According to WC, MoTiTe4 [P4/mmm] (-1.5% biaxial strain in the (001) plane) has a density of states within about 0.2 eV of the Fermi level of 1.155 states/eV per atom, a spin polarisation near the Fermi level of -0.86 % and a largest spin moment on one atom of 1.150 μB.
At the DFT (PBEsol) level, tetragonal NiCo₂Si₆ [I4/mmm] (remark: without LO-TO splitting) shows a highest zone-center phonon of 414 cm-1.